Computed values

Q: What does LC-ωPBE-D3(BJ)/SMD//B3LYP-D4 give for aqueous Ge-O scission with F⁻ as the etching species (Ge(OH)3-OGe(OH)3 cluster for GeO2) (1 further explicit water, etchant at 1 mol/L, associative path) (remark: this method missed its lab check; with so few waters the separated reactants lie too high, so the etchant seems too reactive)?
A: The complexation free energy at 25 °C (reactant complex minus separated reactants) is -29.0 kJ/mol, the G(TS1) − G(separated reactants) for Ge–F formation at 25 °C is -16.7 kJ/mol, the free energy of the adduct intermediate relative to the isolated reactants at 25 °C is -35.5 kJ/mol, the ΔG‡(TS2) with respect to the separated reactants for Ge–O bond scission at 25 °C is 25.0 kJ/mol and the ΔG of the product complex vs. separated reactants (25 °C) is -27.9 kJ/mol.

Q: What does r²SCAN+rVV10 give for SiMe3(NMe2) adsorbed on bare β-Si3N4(10-10) (coverage 0.76 per nm², intact) (remark: a bond of the surface opens)?
A: The shortest N(adsorbate)-Si(surface) bond length is 1.87 angstrom, the largest change in Si–N bond distance upon adsorption is 0.166 angstrom, the largest change in C–N bond distance upon adsorption is 0.054 angstrom and the largest change in Si–C bond distance upon adsorption is -0.031 angstrom.

Q: What does r²SCAN+rVV10 give for the band of the bend of CH bonded to two C and Ru (mixed with the C-C stretch of CH bonded to two C and Ru; the highest in wavenumber of 6 such; 2 modes per cell) at the reacting site after the step RuCp2 → Ru(C5H5)* + C5H5* on uncovered (111) face of copper (0.9 nm² cell) (remark: the product may have lower forms)?
A: The contrib. of named motion to band is 54 %.

Q: What does r²SCAN with semicore states give for an O atom (bonded to 1 In and 2 Ga at 1.85 to 2.12 Å) in a-In–Ga–Zn–O with cation ratio In:Ga:Zn = 5:1:3 (defect-free, quenched sample 5) (remark: such values missed their lab check; a learned potential made the glass)?
A: The ¹⁷O C_Q is 5.32 MHz.

Q: What does HSE06 ΔSCF on r²SCAN+rVV10 geometries give for an F atom (bonded to Ga of the surface; F-surface Ga 1.77 Å) of reacted NF3 (split into FN (on As and Ga) and 2 × F (on Ga)) on pristine GaAs(110) (coverage 0.74 per nm²) (remark: its lab check passed, but had no case like this; other products may be lower)?
A: The BE(F 1s) relative to E_vac of the surface prior to adsorption (single-line experimental calibration) is 687.92 eV.

Q: What does ωB97M-V/C-PCM//B3LYP-D4 give for Si-N bond breaking by acid hydrolysis (H3O⁺ in water, Si3N4 cluster model Si(OH)3-NHSiH3) (4 further explicit waters, etchant at 1 mol/L, associative path) (remark: this method missed its lab check; ωB97M-V's Si-N barriers are far below those from measured etch rates)?
A: The activation free energy at 25 °C (largest rise from the reactants or any earlier minimum) is 33.1 kJ/mol and the log10 of the reaction rate per bond in 1/s from the Eyring equation at 25 °C with 1 M etchant is 7.0.

Task: estimate the RPBE//r²SCAN+rVV10 result for the etch reaction CuCl2(s) + 2 Htfac(g) → Cu(tfac)2(g) + 2 HCl(g) (tfac = trifluoroacetylacetonate) of bulk CuCl2 (space group C2/m) (remark: only r2SCAN+rVV10 has a lab check's verdict).
Answer: net reaction energy per atom removed 0.68 eV

Task: estimate the r²SCAN+rVV10 result for SiH3(NMe2) adsorbed on α-cristobalite SiO2(101) with 4.9 Si-H per nm² (coverage 0.61 per nm², intact).
Answer: Bader charge on the adsorbate (net, positive for electron loss) 0.01 e and adsorption-induced vacuum level shift -0.03 eV